Calculated properties

formula & case & method & remark & result \\
\hline
(100)-oriented germanium (2×1 surface, 1 SH + 1 H on each dimer, all SH on one side of the dimer row) & etch step (*Ge)2(*GeH)Ge(SH) + HCl(g) → (*Ge)2(*GeH)GeCl + H2S(g) (HCl replacing SH), at the Ge that starts bonded to S at 2.27, Ge at 2.45, Ge at 2.46 and Ge at 2.51 Å, whose 2.27 Å bond breaks, 1.28 nm² cell & transition-state theory on HSE06-D3(BJ)//r2SCAN+rVV10 with a CCSD(T) cluster correction & r2SCAN+rVV10 missed its lab check on barriers & decadic logarithm of the barrier-crossing frequency per vacant site in s⁻¹ from the gas at 1 Torr and 25 °C -10.1; decadic logarithm of the barrier-crossing frequency per vacant site in s⁻¹ from the gas at 1 Torr and 250 °C -4.7; decadic logarithm of the barrier-crossing frequency per vacant site in s⁻¹ from the gas at 1 Torr and 600 °C -1.8; log10 k (k in s⁻¹, reaction from the adsorbed state, 25 °C) -4.7; log10 k (k in s⁻¹, reaction from the adsorbed state, 250 °C) 2.5; log10 k (k in s⁻¹, reaction from the adsorbed state, 600 °C) 6.4 \\
Si0.5Ge0.5(100)-(2×1), with one H on each dimer atom & etch step (*Ge)(*Si)(*SiH)GeH + H2O(g) → (*Si)(*SiH)GeH(OH) + *GeH (H2O breaking the Ge-Ge back bond), at the Ge that starts bonded to H at 1.54, Si at 2.40, Si at 2.46 and Ge at 2.44 Å, whose 2.44 Å bond breaks, 1.22 nm² cell & transition-state theory on HSE06-D3(BJ)//r2SCAN+rVV10 with a ωB97M-V cluster correction & r2SCAN+rVV10 missed its lab check on barriers; one random arrangement of the alloy & decadic logarithm of the barrier-crossing frequency per vacant site in s⁻¹ from the gas at 1 Torr and 25 °C -25.6; decadic logarithm of the barrier-crossing frequency per vacant site in s⁻¹ from the gas at 1 Torr and 250 °C -13.6; decadic logarithm of the barrier-crossing frequency per vacant site in s⁻¹ from the gas at 1 Torr and 600 °C -7.1; log10 k (k in s⁻¹, reaction from the adsorbed state, 25 °C) -19.9; log10 k (k in s⁻¹, reaction from the adsorbed state, 250 °C) -6.6 \\
clean GaAs(111)B-2×2 & reaction Zn(CH3)2(g) → ZnCH3* + CH3* (dissociative adsorption) at two atoms of one trimer (bare As and bare As), 1.66 nm² cell & transition-state theory on RPBE//r2SCAN+rVV10 & r2SCAN+rVV10 missed its lab check on barriers & log10 of the number of barrier crossings per second per free site from the gas at 1 Torr, 400 °C -11.1; log10 of the number of barrier crossings per second per free site from the gas at 1 Torr, 550 °C -8.8; log10 of the number of barrier crossings per second per free site from the gas at 1 Torr, 700 °C -7.1 \\
amorphous SiO2 with 4.1 OH per nm² & etch step (*O)3SiF + PF5(g) → (*O)2SiF2 + *OPF4 (PF5 breaking the Si-O back bond), at the Si that starts bonded to F at 1.58, O at 1.60, O at 1.61 and O at 1.63 Å, whose 1.60 Å bond breaks, 1.45 nm² cell & transition-state theory on rev-vdW-DF2//r2SCAN+rVV10 & r2SCAN+rVV10 missed its lab check on barriers; one patch of a glass that a learned potential made; one site of one small amorphous model; the reference surface relaxed to a lower form; the surface is metastable, as it has a lower form & decadic logarithm of the barrier-crossing frequency per vacant site in s⁻¹ from the gas at 1 Torr and 25 °C -15.5; decadic logarithm of the barrier-crossing frequency per vacant site in s⁻¹ from the gas at 1 Torr and 250 °C -9.0; decadic logarithm of the barrier-crossing frequency per vacant site in s⁻¹ from the gas at 1 Torr and 600 °C -5.4; log10 k (k in s⁻¹, reaction from the adsorbed state, 25 °C) -10.0; log10 k (k in s⁻¹, reaction from the adsorbed state, 250 °C) -1.3; log10 k (k in s⁻¹, reaction from the adsorbed state, 600 °C) 3.4 \\